At the DFT (PBE) level, ZrSiGe2O8 (P2/m) shows an energy of mixing ΔE$_{mix}$ (reference states: ZrGe$_3$O$_8$ and ZrSi$_3$O$_8$, both in space group P2/m) of 9.188 meV per atom.